Relaxed structures from a DFT study of the P vacancy at the P core of the 90° Shockley partial in InP (F-43m)

They can include metastable forms and reference structures, such as a clean host or a free molecule. Learned potentials proposed many of the starting structures, and made any amorphous part.

The defect in the dipole's cell (In288P287, charge -3), relaxed in r2SCAN:
575
Lattice="20.4103 -20.5032 0.021 22.9027 20.5032 -0.0398 0 0 16.707" pbc="T T T"
In 23.609 -16.667 0.015
In 18.694 -13.244 0.011
P 11.419 -10.669 0.018
In 21.09 -9.825 0.004
P 21.139 -7.264 0.002
P 28.278 -7.297 -0.002
In 30.679 -6.46 0.023
In 8.948 -6.374 0.019
In 23.552 -6.398 0
P 30.732 -3.941 -0.002
P 8.848 -3.817 0.02
In 3.953 -2.986 0.015
In 18.935 -2.984 -0.005
In 26.12 -2.959 -0.007
In 1.098 0.419 0.018
In 8.186 0.402 0.04
In 31.958 3.738 0.049
In 17.385 3.905 -0.008
P 31.898 6.34 0.012
P 17.444 6.448 0.003
P 24.612 6.412 -0.014
In 27.042 7.245 -0.01
In 34.313 7.241 -0.011
In 19.836 7.29 -0.008
P 12.646 9.793 -0.011
P 19.837 9.84 0.008
P 27.058 9.813 -0.01
In 15.032 10.664 0.04
In 22.234 10.696 -0.008
In 29.48 10.667 0.005
P 29.439 13.236 -0.012
P 22.173 13.252 -0.003
In 17.345 14.093 0.028
In 24.578 14.1 -0.015
P 24.445 16.656 -0.023
In 19.575 17.517 0.002
P 37.62 -3.866 0.063
P 3.529 -0.446 0.076
P 14.975 13.204 0.111
In 14.551 0.594 0.196
In 33.014 -2.821 0.359
In 33.281 -0.053 1.194
In 12.061 0.593 1.463
P 12.752 -3.723 1.93
In 12.669 -6.304 2.031
P 30.414 -0.527 1.988
P 35.897 -0.469 2.011
In 25.439 0.421 1.988
P 11.43 3.036 2.014
P 25.742 2.978 2.046
In 35.516 3.682 2.044
In 28.225 3.78 2.036
In 6.756 3.892 2.035
In 13.792 3.944 2.045
In 9.069 7.282 2.029
P 17.614 -17.509 2.096
In 20.018 -16.658 2.102
P 19.913 -14.098 2.096
P 27.086 -14.066 2.067
In 15.024 -13.278 2.096
In 22.316 -13.246 2.094
P 15.037 -10.691 2.092
P 22.287 -10.687 2.089
P 29.451 -10.685 2.075
In 31.861 -9.882 2.093
In 10.214 -9.779 2.114
In 17.461 -9.827 2.095
In 24.687 -9.82 2.089
P 31.841 -7.357 2.099
P 17.517 -7.258 2.099
P 24.726 -7.267 2.086
P 10.229 -7.185 2.104
In 19.945 -6.404 2.091
In 27.131 -6.411 2.084
P 27.247 -3.862 2.072
P 5.217 -3.823 2.114
P 20.103 -3.844 2.094
In 22.535 -2.967 2.076
In 29.646 -2.97 2.062
In 36.396 -2.976 2.146
In 7.639 -2.921 2.146
In 15.281 -2.93 2.058
P 15.913 -0.443 2.115
P 22.973 -0.43 2.053
In 4.779 0.425 2.14
In 18.288 0.426 2.103
In 40.816 0.436 2.058
P 33.145 2.605 2.054
P 4.393 2.972 2.077
P 18.515 2.984 2.079
In 20.912 3.854 2.076
P 35.518 6.302 2.057
P 21.009 6.412 2.081
P 28.264 6.363 2.064
P 13.844 6.475 2.08
In 30.712 7.189 2.12
In 16.247 7.277 2.091
In 23.415 7.274 2.074
P 16.238 9.818 2.116
P 23.436 9.836 2.081
P 30.713 9.79 2.088
In 18.625 10.684 2.094
In 25.85 10.687 2.077
P 18.565 13.232 2.103
P 25.807 13.252 2.076
In 20.95 14.098 2.085
In 28.223 14.117 2.078
P 20.814 16.65 2.075
In 23.2 17.51 2.061
P 22.828 20.057 2.058
In 34.2 -6.439 2.24
P 7.236 -0.381 2.257
P 34.076 -3.926 2.416
P 12.323 -0.423 3.855
In 29.025 0.35 3.938
In 37.15 0.43 4.039
In 26.11 -2.979 4.146
In 11.642 -2.888 4.089
P 26.552 -0.452 4.096
P 39.625 -0.427 4.132
P 29.404 2.897 4.141
P 14.929 2.972 4.117
P 36.861 2.985 4.143
P 7.879 3.1 4.146
In 24.533 3.843 4.131
In 39.276 3.839 4.141
In 10.27 3.937 4.113
P 10.261 6.477 4.119
In 34.297 7.189 4.143
In 27.054 7.255 4.142
P 21.224 -17.522 4.19
In 23.622 -16.667 4.189
P 16.284 -14.098 4.181
P 23.508 -14.111 4.182
In 25.903 -13.253 4.173
In 18.696 -13.248 4.182
P 11.417 -10.708 4.188
P 18.679 -10.685 4.178
P 25.857 -10.703 4.174
In 28.255 -9.866 4.166
In 13.825 -9.785 4.17
In 21.091 -9.831 4.177
P 21.141 -7.272 4.174
P 28.253 -7.332 4.174
P 13.856 -7.193 4.152
In 30.663 -6.551 4.186
In 16.307 -6.371 4.182
In 23.55 -6.401 4.168
In 9.025 -6.247 4.194
P 30.622 -4.046 4.161
P 37.663 -3.873 4.193
P 16.431 -3.805 4.189
P 23.695 -3.847 4.161
P 9.062 -3.637 4.203
In 3.925 -2.994 4.19
In 18.902 -2.966 4.174
P 3.532 -0.45 4.182
P 19.371 -0.434 4.23
In 1.121 0.427 4.164
In 14.721 0.399 4.191
In 21.81 0.432 4.165
P 22.102 2.986 4.155
In 31.959 3.499 4.168
In 17.318 3.835 4.157
P 31.917 6.187 4.174
P 17.409 6.394 4.176
P 24.625 6.411 4.152
In 12.657 7.293 4.168
In 19.805 7.257 4.167
P 12.642 9.826 4.175
P 19.82 9.813 4.176
P 27.083 9.833 4.156
In 15.046 10.64 4.212
In 22.218 10.68 4.168
In 29.51 10.71 4.161
P 22.162 13.237 4.17
P 29.506 13.3 4.157
In 17.367 14.085 4.193
In 24.564 14.09 4.16
P 24.425 16.646 4.153
In 19.605 17.531 4.158
P 15.01 13.17 4.263
In 8.359 0.581 4.387
In 32.878 -2.993 4.519
P 32.178 -0.557 5.151
In 10.846 0.584 5.653
P 30.138 -0.67 6.004
In 22.537 -2.975 6.247
P 36.152 -0.486 6.188
P 22.982 -0.44 6.242
In 25.413 0.438 6.19
In 40.846 0.435 6.201
P 11.437 3.032 6.176
P 18.491 2.979 6.249
P 25.717 2.99 6.227
In 20.902 3.84 6.236
In 28.178 3.813 6.193
In 13.827 3.857 6.221
P 13.839 6.412 6.237
P 28.252 6.384 6.231
P 35.556 6.389 6.246
In 30.707 7.184 6.218
In 9.07 7.278 6.22
In 23.411 7.261 6.237
P 30.71 9.786 6.238
In 25.844 10.672 6.24
P 25.795 13.236 6.245
In 28.209 14.099 6.234
P 20.821 16.651 6.247
In 23.207 17.516 6.244
P 22.874 20.07 6.228
P 17.604 -17.514 6.278
In 20.014 -16.665 6.279
P 19.905 -14.104 6.275
P 27.085 -14.07 6.275
In 22.311 -13.255 6.272
In 15.062 -13.235 6.267
P 15.051 -10.661 6.256
P 22.276 -10.697 6.268
P 29.453 -10.682 6.259
In 31.856 -9.863 6.286
In 10.213 -9.789 6.269
In 17.475 -9.819 6.264
In 24.676 -9.834 6.259
P 17.528 -7.257 6.256
P 24.701 -7.285 6.262
P 31.845 -7.332 6.295
P 10.227 -7.194 6.276
In 27.106 -6.457 6.261
In 19.953 -6.405 6.259
In 12.665 -6.309 6.262
P 27.166 -3.915 6.261
P 5.193 -3.849 6.268
P 20.108 -3.849 6.251
P 12.738 -3.721 6.27
In 29.564 -3.145 6.25
In 36.492 -3.03 6.287
In 7.605 -2.927 6.268
In 15.247 -2.915 6.298
P 6.989 -0.437 6.32
In 4.618 0.418 6.306
In 18.13 0.432 6.302
P 4.383 2.978 6.264
In 35.643 3.814 6.265
In 6.756 3.883 6.261
P 21.002 6.403 6.251
In 16.233 7.254 6.268
P 16.237 9.8 6.297
P 23.43 9.824 6.252
In 18.627 10.665 6.266
P 18.576 13.213 6.269
In 20.957 14.096 6.261
In 34.236 -6.498 6.371
P 15.666 -0.378 6.414
P 33.25 2.875 6.381
P 34.175 -3.971 6.477
In 33.805 0.358 6.83
P 10.575 -0.439 8.032
In 29.111 0.398 8.162
In 37.345 0.389 8.232
In 25.898 -13.204 8.348
P 25.875 -10.657 8.349
In 28.281 -9.818 8.345
P 13.891 -7.234 8.328
In 16.331 -6.399 8.349
P 16.484 -3.843 8.343
P 23.685 -3.842 8.347
In 18.932 -2.985 8.344
In 26.098 -2.964 8.339
In 11.266 -2.908 8.261
P 19.377 -0.452 8.336
P 39.749 -0.452 8.322
P 26.615 -0.438 8.257
In 21.79 0.438 8.309
P 7.936 2.977 8.326
P 22.083 2.989 8.329
P 29.395 2.951 8.284
P 15.01 3.104 8.332
In 39.285 3.843 8.339
In 10.297 3.891 8.275
In 17.386 3.904 8.344
In 24.51 3.851 8.31
P 31.885 6.342 8.349
P 10.258 6.437 8.3
P 24.608 6.412 8.329
In 27.037 7.247 8.318
In 34.307 7.232 8.332
In 12.659 7.252 8.324
In 19.837 7.288 8.345
P 12.648 9.79 8.337
P 27.054 9.815 8.332
In 22.234 10.692 8.345
In 29.477 10.668 8.318
P 29.436 13.237 8.325
In 24.579 14.097 8.338
P 24.446 16.654 8.333
In 19.622 17.494 8.348
P 21.222 -17.524 8.37
In 23.615 -16.663 8.37
P 16.278 -14.095 8.364
P 23.514 -14.102 8.361
In 18.695 -13.245 8.364
P 11.414 -10.677 8.369
P 18.673 -10.68 8.359
In 13.837 -9.808 8.351
In 21.088 -9.827 8.356
P 21.133 -7.266 8.355
P 28.306 -7.269 8.352
In 8.946 -6.374 8.364
In 23.545 -6.4 8.351
In 30.713 -6.431 8.378
P 30.787 -3.877 8.367
P 37.678 -3.924 8.374
P 8.846 -3.817 8.37
In 3.954 -2.988 8.37
P 3.541 -0.447 8.437
In 1.117 0.423 8.386
In 8.183 0.401 8.393
P 36.881 2.933 8.354
In 31.883 3.749 8.376
P 17.444 6.447 8.357
P 19.836 9.839 8.359
In 15.04 10.638 8.389
P 14.996 13.178 8.449
P 22.173 13.249 8.351
In 17.379 14.038 8.363
In 14.554 0.592 8.547
In 33.195 -3.082 8.644
P 33.954 -0.624 9.294
In 12.063 0.592 9.814
P 36.008 -0.626 10.178
P 12.753 -3.717 10.281
P 30.028 -0.499 10.338
In 25.384 0.442 10.335
P 19.914 -14.098 10.45
P 27.086 -14.066 10.422
In 22.318 -13.245 10.447
P 15.033 -10.691 10.446
P 22.287 -10.687 10.442
P 29.45 -10.685 10.43
In 31.862 -9.897 10.443
In 17.458 -9.83 10.449
In 24.687 -9.821 10.441
P 24.721 -7.268 10.437
In 19.94 -6.406 10.445
In 27.126 -6.419 10.435
In 12.671 -6.297 10.382
P 27.228 -3.866 10.423
P 20.091 -3.845 10.448
In 22.519 -2.969 10.43
In 29.635 -3.039 10.446
In 15.283 -2.927 10.41
P 22.939 -0.429 10.407
In 40.835 0.438 10.437
P 4.395 2.971 10.433
P 11.432 3.035 10.366
P 18.518 2.985 10.432
P 25.711 2.991 10.397
In 35.527 3.696 10.429
In 28.175 3.812 10.39
In 6.758 3.891 10.389
In 13.794 3.941 10.397
In 20.915 3.854 10.428
P 35.505 6.309 10.416
P 21.011 6.414 10.435
P 28.245 6.388 10.408
P 13.846 6.473 10.431
In 9.069 7.28 10.383
In 16.249 7.272 10.447
In 23.419 7.272 10.426
In 30.671 7.264 10.418
P 23.437 9.834 10.435
P 30.7 9.843 10.418
In 25.852 10.684 10.427
P 25.806 13.249 10.431
In 20.956 14.088 10.445
In 28.224 14.113 10.426
P 20.819 16.642 10.444
In 23.207 17.504 10.423
P 22.839 20.053 10.423
P 17.628 -17.511 10.457
In 20.032 -16.655 10.46
In 15.022 -13.278 10.453
In 10.216 -9.762 10.457
P 31.845 -7.368 10.452
P 17.513 -7.26 10.452
P 10.229 -7.173 10.453
P 5.216 -3.827 10.468
In 36.504 -3.143 10.49
In 7.639 -2.922 10.499
P 15.918 -0.441 10.468
In 4.782 0.424 10.502
In 18.295 0.426 10.455
P 33.015 2.881 10.532
P 16.24 9.815 10.477
In 18.63 10.672 10.453
P 18.57 13.221 10.468
In 34.225 -6.53 10.591
P 7.238 -0.382 10.614
P 34.154 -4.003 10.781
In 32.336 0.402 10.993
P 12.326 -0.42 12.208
In 11.644 -2.885 12.442
In 28.844 0.419 12.389
P 21.231 -17.525 12.547
In 23.627 -16.667 12.545
P 16.275 -14.109 12.535
P 23.508 -14.111 12.536
In 18.691 -13.255 12.535
In 25.902 -13.254 12.527
P 11.421 -10.667 12.539
P 18.676 -10.69 12.531
P 25.855 -10.703 12.527
In 28.254 -9.87 12.523
In 13.834 -9.765 12.524
In 21.089 -9.834 12.529
P 21.138 -7.274 12.526
P 28.248 -7.333 12.526
P 13.86 -7.178 12.504
In 30.664 -6.583 12.546
In 16.311 -6.364 12.537
In 23.545 -6.402 12.522
In 9.028 -6.241 12.547
P 30.649 -4.068 12.516
P 16.431 -3.8 12.543
P 23.683 -3.847 12.513
In 3.926 -3 12.549
In 18.901 -2.963 12.532
In 26.095 -2.984 12.507
P 3.529 -0.455 12.542
P 26.445 -0.438 12.472
P 39.554 -0.439 12.454
In 1.116 0.423 12.535
In 14.725 0.4 12.544
In 21.805 0.436 12.533
In 37.05 0.397 12.461
P 14.931 2.973 12.471
P 22.099 2.989 12.514
P 29.36 2.953 12.498
P 36.848 2.96 12.497
P 7.88 3.098 12.499
In 17.322 3.835 12.513
In 24.526 3.847 12.501
In 39.274 3.825 12.492
In 10.271 3.934 12.466
P 17.412 6.395 12.534
P 24.626 6.414 12.51
P 31.862 6.425 12.528
P 10.261 6.474 12.472
In 34.311 7.244 12.504
In 12.659 7.286 12.52
In 19.809 7.258 12.525
In 27.054 7.262 12.508
P 12.643 9.819 12.527
P 19.821 9.815 12.541
P 27.083 9.838 12.512
In 22.221 10.677 12.527
In 29.505 10.724 12.517
P 22.162 13.235 12.535
P 29.507 13.309 12.511
In 24.566 14.087 12.519
P 24.424 16.643 12.517
In 19.605 17.525 12.525
P 37.669 -3.896 12.611
P 9.064 -3.633 12.556
P 19.369 -0.432 12.588
In 31.836 3.859 12.57
In 15.045 10.635 12.576
P 15.005 13.167 12.65
In 17.371 14.059 12.565
In 8.362 0.579 12.742
In 32.937 -3.108 12.877
P 32.249 -0.616 13.429
In 10.85 0.584 14.008
P 30.182 -0.641 14.287
P 11.438 3.033 14.53
P 17.601 -17.52 14.624
In 20.011 -16.67 14.629
P 19.901 -14.109 14.627
P 27.084 -14.074 14.629
In 22.307 -13.256 14.624
In 15.073 -13.217 14.623
P 22.275 -10.697 14.621
P 29.45 -10.689 14.613
P 15.058 -10.646 14.608
In 31.857 -9.875 14.639
In 10.218 -9.772 14.632
In 17.482 -9.812 14.619
In 24.675 -9.832 14.612
P 17.533 -7.251 14.61
P 24.702 -7.281 14.613
P 10.229 -7.18 14.632
In 19.958 -6.402 14.615
In 27.108 -6.447 14.617
In 12.669 -6.301 14.618
P 5.197 -3.853 14.626
P 27.181 -3.899 14.603
P 20.11 -3.847 14.607
P 12.741 -3.715 14.625
In 29.589 -3.139 14.598
In 22.539 -2.975 14.61
In 7.607 -2.928 14.623
P 36.009 -0.482 14.574
P 22.974 -0.439 14.614
In 25.399 0.447 14.613
In 40.769 0.421 14.562
P 4.384 2.976 14.619
P 18.493 2.98 14.607
P 25.712 2.996 14.597
P 33.185 3.076 14.594
In 20.903 3.841 14.599
In 28.173 3.817 14.599
In 6.757 3.881 14.614
In 13.829 3.859 14.575
In 35.62 3.859 14.601
P 13.839 6.413 14.593
P 21.006 6.403 14.61
P 28.247 6.393 14.603
P 35.565 6.429 14.594
In 9.069 7.273 14.573
In 16.232 7.259 14.625
In 23.416 7.261 14.6
In 30.678 7.253 14.644
P 23.434 9.823 14.61
P 30.703 9.835 14.614
In 18.623 10.674 14.632
In 25.849 10.671 14.603
P 25.799 13.234 14.603
In 20.947 14.102 14.621
In 28.214 14.095 14.597
P 20.805 16.659 14.62
In 23.195 17.519 14.604
P 22.822 20.069 14.576
P 31.84 -7.348 14.653
In 36.424 -3.016 14.671
In 15.249 -2.911 14.655
P 6.991 -0.438 14.675
In 4.62 0.416 14.661
In 18.13 0.433 14.661
P 16.234 9.805 14.662
P 18.565 13.224 14.656
In 34.21 -6.455 14.75
P 15.666 -0.375 14.77
P 34.106 -3.932 14.943
In 33.676 0.601 15.203
P 10.576 -0.439 16.386
In 11.267 -2.908 16.617
P 26.694 -0.443 16.615
In 29.253 0.353 16.638
P 29.45 2.93 16.639
In 10.298 3.892 16.629
P 21.215 -17.527 16.721
P 16.281 -14.095 16.714
P 23.507 -14.108 16.713
In 25.89 -13.214 16.701
P 18.676 -10.679 16.712
P 25.862 -10.67 16.703
In 13.841 -9.803 16.706
In 28.266 -9.837 16.698
P 13.894 -7.229 16.682
In 16.334 -6.396 16.704
P 16.487 -3.841 16.698
P 23.702 -3.84 16.699
P 19.377 -0.451 16.696
P 39.65 -0.439 16.679
In 21.79 0.437 16.682
In 37.189 0.375 16.679
P 7.938 2.977 16.681
P 22.087 2.988 16.69
P 36.867 2.951 16.671
P 15.009 3.106 16.688
In 39.268 3.837 16.678
In 24.516 3.851 16.687
P 10.259 6.438 16.654
In 12.659 7.257 16.679
